Computed values

## beta-silicon nitride, nitrogen monovacancy complexed with carbon incorporated on the nitrogen sublattice, 3-fold Si-coordinated N site (mean distance 1.73 Å) and 3-fold Si-coordinated N site (mean distance 1.74 Å), total magnetic moment 0 μB for q = 0 and 1 μB for q = -1
HISS results
generalised configuration coordinate offset ΔQ between the 0 and -1 charge states: 4.47 amu^½ Å
maximum displacement of any atom between the q = 0 and q = -1 geometries: 0.65 Å